We ran PBEsol on HfZr2N3 (space group P-3m1) (remark: doubtful) and found that its in-plane Drude plasma frequency is 8.291 eV.
We ran PW91 on B32 LiAl (uniaxial [111] strain of +3%, laterally clamped) (remark: doubtful) and found that its in-plane Drude plasma frequency is 2.762 eV.
We ran PBEsol on TiTaCu2 (space group P4/mmm) and found that its in-plane Drude plasma frequency is 3.971 eV, its bare c-axis plasma frequency ωp,c is 3.748 eV, its direction-averaged ρλ is 10.77 10⁻¹⁶ Ω m², its basal-plane resistivity scaling figure of merit (ρ0λ) is 9.862 10⁻¹⁶ Ω m², its out-of-plane (c-axis) ρλ product is 13.20 10⁻¹⁶ Ω m² and its polycrystalline Poisson's ratio ν (Hill average) is 0.401.
When fcc Ca (space group Fm-3m) (under biaxial strain of +2% in the (111) plane, other dimensions fixed) is calculated with PBE (remark: doubtful), the in-plane Drude plasma frequency is 4.789 eV.
When rock-salt YAs (biaxially strained by -4.5% in the (001) plane) is calculated with r2SCAN (remark: doubtful), the in-plane Drude plasma frequency is 2.370 eV.